At the r²SCAN+rVV10 level, a shorted parallel-plate capacitor made of (0001)-oriented WZ Al₀.₈₆B₀.₁₄N and (111)-oriented, niobium-terminated NbN electrodes (8 cation planes thick, ordered alloy with zigzag chains of the rarer cation, rock-salt NbN strained to fit the film, single domain, at the interface that the polarization points away from) (remark: not checked against measurements; an electrode reconstructed; an interface reacted) shows an interfacial N–Nb contact density (N in the film, Nb in the electrode) of 25.1 per nm², a length of the shortest contact between nitrogen in the film and niobium in the electrode of 2.18 Å, a mean interfacial bond length between film N and electrode Nb of 2.44 Å, an interfacial Al–Nb contact density (Al in the film, Nb in the electrode) of 19.7 per nm², a length of the shortest contact between aluminum in the film and niobium in the electrode of 2.72 Å and a mean interfacial bond length between film Al and electrode Nb of 2.94 Å.